crystal & symmetry & system & theory & remark & result \\
\hline
ScIrBi & F-43m, no. 216 & - & r2SCAN & - & DOS near EF (about ±0.4 eV) 0.768 states/eV per atom \\
Mg4ZnGa & P4/mmm & (110) surface, 6.9 Å film & r2SCAN+rVV10 & - & work function φ 3.94 eV \\
HfZrO(11-20) & P3m1, no. 156 & 6.5 Å film & PBEsol & - & theoretical energy band gap 0.00 eV \\
Co3Si2Ge & P-3m1, no. 164 & - & r2SCAN & - & transverse sound velocity vt of the polycrystalline aggregate 3.077 km/s; Debye temperature derived from elastic moduli 461.5 K \\
HgZn2S2Se(11-20) & R3m, no. 160 & 3.9 Å film & r2SCAN & - & VBM depth below vacuum 6.25 eV \\
Ti2ZnAl3 & - & (100) film, about 8 Å thick (on the ordered crystal's own axes), with In for the outermost Al & TM & - & work function φ 4.38 eV \\
Pb5CdSe3Te3 & Pmm2, no. 25 & neutral antisite Te on the Pb sublattice (Te_Pb) (site 1 of 5), 24-atom cell & vdW-DF-cx & doubtful: the moment doesn't fit the electron count, so bands are partly filled on this k-mesh & total spin moment ms of the cell 0.570 μB; maximum local spin moment 0.212 μB \\
ScAl2Si2(11-20) & P-3m1, no. 164 & 10.3 Å film & LDA & - & work function φ 4.38 eV \\
NiCu3(11-20) & P-6m2, no. 187 & 6.2 Å film & r2SCAN & - & DOS near EF (about ±0.2 eV) 0.525 states/eV per atom; degree of spin polarisation around EF -35.88 %; maximum local spin moment 0.755 μB \\
SrScAs & I4/mmm, no. 139 & Ba atom occupying a Sr lattice site (Ba_Sr), 1 in 10 & r2SCAN & - & DOS near EF (about ±0.4 eV) 0.979 states/eV per atom \\
Mn2Fe4MgZnN2 & I4/mmm & - & r2SCAN+rVV10 & - & net magnetization 1.63 Bohr magnetons per atom \\
PtCu6Zn & P-6m2, no. 187 & Cd atom occupying a Cu lattice site (Cd_Cu) (site 1 of 2), 1 in 18 & PBEsol & - & DOS near EF (about ±0.4 eV) 0.351 states/eV per atom \\